Computed values

| Formula | Space group | Case | Theory | Remark | E_form [eV/atom] | measured |
|---|---|---|---|---|---|---|
| GeSi4 | C2 | - | PET-OMAD-S (machine-learned potential) | - | 0.01 | - |
| In2Ga2SSe3 | P3m1 | - | PW91 | doubtful: it includes the strain energy of another functional's geometry | -0.54 | - |
| magnesium metasilicate (MgSiO₃) | C2/m | - | DFT (PBEsol) | - | -2.88 | MgSiO3 (enstatite (orthorhombic), Pbca): formation enthalpy = -1545.6 kJ/mol (298.15 K) |
| MgZn2O3 | Cm | - | DFT (PBEsol) | - | -1.90 | - |
| In₄SbAs₃ | I4̄2m | - | DFT (PBEsol) | - | 0.01 | - |
| CdZnO₂ | P3m1 | - | r2SCAN meta-GGA | - | -1.35 | - |
| ZnAlInSe₄ | I4̄ | - | DFT-LDA | - | -0.70 | - |
| NbSnS₄ | C2/m | 2D sheet, 1-layer | PBE+D3(BJ) | - | -0.68 | - |